First-principles data

Crystal; Case; Method; Remark; Closest iridium–fluorine distance, charge state -1 [Å]; Distance of the Ir atom from the lattice site, charge -1 [Å]; Closest iridium–fluorine distance, charge state -2 [Å]; Distance of the Ir atom from the lattice site, charge -2 [Å]; Closest iridium–fluorine distance, charge state -4 [Å]; Distance of the Ir atom from the lattice site, charge -4 [Å]
rhombohedral AlF3; Ir-on-Al substitution (Ir_{Al}); r2SCAN meta-GGA; this charge state isn't settled; 2.04; 0.00; 2.01; 0.32; 2.00; 0.45